Simulation summary

Within r2SCAN+rVV10, AgTmTe₂ [P3̄m1] is found to have a heat of formation of -1.0 eV per atom. Within r2SCAN+D4, Pt3Te4 [P-3m1] is found to have a compression modulus of 80 GPa. Within r2SCAN+rVV10, HgBaGeS₄ [Ama2] is found to have a cell volume per atom of 26 Å^3/atom. CdNaSb [Pnma] (temperature: 300) was studied in DFT (r2SCAN), where its r2SCAN BTE lattice thermal conductivity along c at room temperature equals 1.18 W/mK.